Calculated properties

formula & case & theory & surface deformation energy [eV] & ΔE_def of the adsorbate [eV] & interaction energy of adsorbate and substrate frozen in their adsorbed geometries [eV] & ΔE_c,nl on adsorption (nonlocal dispersion term) [eV] & ΔZPE_ads [eV] & highest harmonic wavenumber of the adsorbate [1/cm] \\
\hline
NF₃ adsorbate on clean α-quartz SiO₂(0001), siloxane-terminated & 0.70 intact molecules per nm² & r²SCAN+rVV10 & 0.00 & 0.00 & -0.20 & -0.13 & 0.01 & 1044 \\